With harmonic transition-state theory on r2SCAN+rVV10//rev-vdW-DF2, we obtain for the reaction Sc(Me-amd)3* → Sc(CH3NC(CH3)NCH2)(Me-amd)2* + H* on Al/Sc-terminated Al3Sc(111) precovered with 2.0 Me-amd per nm² (2.03 nm² cell, Me-amd: N,N'-dimethylacetamidinate) (remark: the same calculation in rev-vdW-DF2 missed its lab check on clean surfaces' barriers; the layer rearranges into a higher form than its reference, and a lower one may exist; any barrier to entering the layer is left out; may be too fast, as any rise to the separated fragments isn't counted) a log10 of the unblocked reaction probability per gas-surface encounter at 300 °C (no blocking by the layer) of -12.3.

With HSE06 ΔSCF on r2SCAN geometries, we obtain for a Zn atom (neighbours O at 1.90, 1.94, 1.99 and 2.04 Å; nearest metal Zn at 3.08 Å; 2.09 Å from the defect) at an O vacancy (charge +2; the missing O was bonded to 3 In and 1 Zn; nearest metals Zn at 2.1 Å, In at 2.5 Å, In at 2.6 Å, In at 2.8 Å and Zn at 3.1 Å) in amorphous indium gallium zinc oxide with an atomic ratio of In:Ga:Zn = 5:1:3 (remark: not checked against measurements; a learned potential made the glass; includes a lasting rearrangement of the glass; without the cell's charged background, about 0.2 eV higher per unit of positive charge) a XPS chemical shift ΔEb of the Zn 2p level relative to its mean in the defect-free film of -0.63 eV.

Calculations on Zn migration by the vacancy mechanism in NbN in P-6m2 (on Nb's site, paired with a vacancy of Nb) with DFT (r2SCAN) (remark: not checked against measurements; activation energies built on it missed their lab check) yield a migration barrier within the (001) plane of 2.39 eV, an upper-bound activation energy for migration in three dimensions of 3.75 eV and an E_saddle,max (solute hops) − E_min (solute–vacancy pair) of 0.84 eV.

With DFT (r2SCAN), we obtain for the 15 O atoms (those within 4 Å of the defect) at an O vacancy holding one H (charge -1; as H on metal; the missing O was bonded to 3 Ga; nearest metals Ga at 1.5 Å, Ga at 1.5 Å, Ga at 1.8 Å, Ga at 3.3 Å and Ga at 3.5 Å) in Ga-Zn-O in the amorphous phase (Ga:Zn at. ratio 5:1) (remark: not checked against measurements; a learned potential made the glass; metals trap two of the electrons; without the cell's charged background, about 0.2 eV higher per unit of positive charge) a mean O 1s binding energy shift in the initial-state approximation, relative to the same atoms without the defect of -0.18 eV.